DFT results

## dissociation of adsorbed SiBr2 into adsorbed SiBr and Br on Mo/Si-terminated tetragonal MoSi2(110)
RPBE//rev-vdW-DF2 results
activation energy (Ea) relative to the adsorbed reactant state: 0.40 eV
transition-state energy relative to the gas-phase reactant: -1.56 eV

## the reaction CH3CH2CH2C* → CH3CH2CHC* + H* on Rh(100)
rev-vdW-DF2 results
remark: this method missed its lab check
activation energy (Ea) relative to the adsorbed reactant state: 0.59 eV

## decomposition of adsorbed (CH3)2NNH2 to adsorbed N(CH3)2 and adsorbed NH2 on Mo(110) with 8.0 preadsorbed Cl atoms per nm², surface cell area 1.12 nm²
RPBE//rev-vdW-DF2 results
remark: the layer rearranges into a higher form than its reference, and a lower one may exist; the barrier may be too high, as the path starts above the reactants' lowest state; the reactant is unbound in this method, so this means little
activation energy (Ea) relative to the adsorbed reactant state: 1.44 eV